Pt (space group Fm-3m), Ca on Pt's site at the coherent twin boundary on (111) by r²SCAN → Bader charge on Ca at the site closest to the fault plane 1.30 e, distance between calcium and its closest atom, for Ca on the site nearest the fault plane 2.822 Å, Bader charge of Ca far from the fault 1.29 e, distance between Ca and its closest neighboring atom, far from the fault 2.808 Å, relaxation volume far from the fault 5.3 Å3
RhSi (space group Pnma, #62), Ca substitutional on Si (CaSi) by r²SCAN → Bader charge on Ca 1.22 e, Ca site moment, m(Ca) 0 μ_B, defect relaxation volume 12.3 Å3, minimum Ca-Rh distance 2.57 Å, minimum Ca-Si distance 2.87 Å